Formula & Symmetry & System & Method & Remark & C_Q(⁴⁷Ti) [MHz] & Voronoi atomic spin population ρ [electrons] \\
\hline
tetragonal SrTiO₃ & I4/mcm & nearest-neighbor Vac(Sr)–Hᵢ pair, charge 0, spin 1/2, about C1 symmetry, nucleus: Ti with 6 O at 1.84 to 2.10 Å, 2.06 Å from the atom with the most spin & r2SCAN on HSE06 geometries & this charge is never the stable one; some of the distortion may be the host's own & -11.2 & -0.028 \\